{"formula": "LiY₃Sc₄Si₃Te", "sg": "#129", "xc": "r²SCAN", "shear modulus [GPa]": 43, "elastic modulus [GPa]": 104}
{"formula": "ThZrAs₂", "sg": "#166", "xc": "r²SCAN", "ρ [g cm⁻³]": 8.34, "energy relative to the most stable decomposition products [meV/atom]": 41, "atomisation energy per atom [eV atom⁻¹]": 5.77, "total DOS at the Fermi energy [per eV per atom]": 0.55}